First-principles data

With HSE06 ΔSCF on r2SCAN+rVV10 geometries, we obtain for a surface Zn atom (bonded to 3 O, and to O of the adsorbate; 1.2 Å below the adsorbate-free surface's top heavy atom) beside the adsorbed product of the step O-H* + Ti(OiPr)4 → O-Ti(OiPr)3* + iPrOH on hydroxylated wz-ZnO(0001) (5.6 μ-OH nm⁻²) (coverage 0.92 × 10¹⁴ cm⁻²) (remark: its lab check passed, but had no case like this; the slab has an unscreened polarization field; the slab's own field lowers the top's lines by roughly 0.2 eV against the substrate's; the product may have lower forms) a core-level Zn 2p3/2 binding-energy shift (relative to the substrate's own line) of 0.31 eV.